formula; case; method; remark; result
reaction Co(acac)3(g) + 2 SiH3CH3(g) → CoSi2(s) + 11/5 CH2CCCCH2(g) + 6 CO(g) + 121/10 H2(g); acac: acetylacetonate; optB88-vdW//rev-vdW-DF2; this method missed its lab check, putting depositions too far uphill; "electronic energy change of the reaction, ΔE 18.37 eV; Gibbs free energy of reaction at 200 °C and 1 bar partial pressure of each gas 4.16 eV; Gibbs free energy of reaction at 300 °C and 1 bar partial pressure of each gas 1.75 eV; Gibbs free energy of reaction at 400 °C and 1 bar partial pressure of each gas -0.68 eV"
In₂Te₃ monolayer (α-In₂Se₃ prototype); initialized polar with the tetrahedrally coordinated metal underneath the octahedrally coordinated one, then relaxed; r2SCAN+rVV10; not checked against measurements; "top of the valence band at 0.29 of the distance from Γ to M referred to the vacuum level above -5.798 eV; E_CBM(M) − E_vac (top side) -4.786 eV"